{"formula": "Li6F5Br", "sg": "P2/m", "case": "at 2 GPa", "xc": "DFT (PBE)", "longest Li bond length in the first coordination shell [angstrom]": 2.287, "volume strain εV [%]": -4.859}
{"formula": "LiNbO3 (lithium metaniobate)", "sg": "C2/m", "case": "+1% uniaxial strain along [010]", "xc": "DFT (PBEsol)", "longest Li bond length in the first coordination shell [angstrom]": 2.060, "mean strain normal to the load axis [%]": -0.070}
{"formula": "Na3LiZn2S4", "sg": "Imm2", "case": "+0.8% uniaxial strain along [100]", "xc": "DFT (r2SCAN)", "longest Li bond length in the first coordination shell [angstrom]": 2.341}
{"formula": "LiZn2O3", "sg": "C2/c", "case": "-1.6% uniaxial strain along [010]", "xc": "DFT (r2SCAN)", "longest Li bond length in the first coordination shell [angstrom]": 2.179}